ordered In2Se0.5S0.5 in P3m1, trigonal
functional: DFT-LDA
remark: doubtful: it includes the strain energy of another functional's geometry
formation energy: -0.30 eV atom⁻¹

NbO10Ta2V in Pm, monoclinic, under biaxial strain of -2.4% in the (001) plane, other dimensions fixed
functional: GGA-PBE
direction-averaged hole mass mh (harmonic mean): 2.564 m_e
strain energy per atom: 19.37 meV per atom
mean in-plane stress σ∥ (positive = tensile): -9.768 GPa

ordered Cd0.5Zn0.5TiO3 in R3, rhombohedral, +1% equibiaxial strain in (0001)
functional: DFT-LDA
volume per atom: 10.8 Å^3/atom

HfN4TaW2 in Cm, monoclinic
functional: GGA-PBEsol
theoretical bandgap energy: 0.00 eV

CoPW in Pnma, orthorhombic, 3 GPa
functional: DFT-LDA
volume per atom: 11.6 Å^3/atom

Ba2O6SnTi in Amm2, orthorhombic, +0.8% [001] uniaxial strain
functional: GGA-PBEsol
unit cell dimension a: 8.041 Å
unit-cell edge length b: 5.788 Å
c-axis length: 5.862 Å
density ρ: 6.540 g/cm3
avg. NN distance rNN: 2.125 Å
distance from oxygen to the closest atom in its first coordination shell: 1.850 Å

HfO4Sn in Cm, monoclinic
functional: r2SCAN meta-GGA
theoretical bandgap energy: 3.33 eV

AlInN2 in R-3m, +2.25% uniaxial strain along [0001], other dimensions held
functional: GW (G0W0 from PBEsol)
theoretical direct band gap: 3.187 eV
expt.: Al0.5In0.5N (alloy, wurtzite, P63mc): optical gap = 2.56 eV (film, sputtered on sapphire, degenerate n-type 10^20-10^21 cm-3, Burstein-Moss shifted)